{"formula": "PNO", "sg": "#24", "case": "As_P, sublattice concentration 1/12", "xc": "DFT-HSE06", "unit cell dimension a [Å]": 4.512, "unit cell dimension b [Å]": 4.841, "unit-cell parameter c [Å]": 7.056, "average bond length at the dopant site (4 nearest neighbors) [Å]": 1.716, "lattice volume change on a per-atom basis [%]": 1.424}
{"formula": "Sr2Au3Ga6", "sg": "P-62m", "case": "(10-10) surface, 13.6 Å film", "xc": "DFT-PBEsol", "specific surface energy [J/m^2]": 0.88}
{"formula": "PdFeOTe(100) surface", "sg": "#129", "case": "5.8-Å-thick slab", "xc": "HISS", "remark": "doubtful: this k-mesh is coarse for a metal", "E_vac − E_F [eV]": 4.63}
{"formula": "CaLa₂Zn₃", "sg": "#123", "case": "Ag_Zn (next to 4 Ca and 4 La), sublattice concentration 1/12", "xc": "DFT-PBEsol", "DOS within ~0.4 eV of E_F [states/eV per atom]": 0.810}
{"formula": "TiV₆Mo₅", "sg": "#65", "xc": "PET-OMat-S (machine-learned potential)", "lowest zone-centre optic mode frequency (negative when imaginary) [1/cm]": 128.7}
{"formula": "Ir2AgPt3Ni2Al8", "sg": "Amm2", "xc": "SCAN+rVV10", "DOS within ~0.4 eV of E_F [states/eV per atom]": 0.320}
{"formula": "Ca3La6BC2Sn3", "sg": "C2/m", "xc": "PET-OMAD-S (machine-learned potential)", "mean atomic volume [Å³ per atom]": 26.8}
{"formula": "TbPdIn", "sg": "#189", "xc": "DFT-HSE06", "DOS within ~0.2 eV of E_F [states/eV per atom]": 0.451, "spin polarization near the Fermi level [%]": 1.43, "largest local magnetic moment (spin contribution) [μ_B]": 6.122}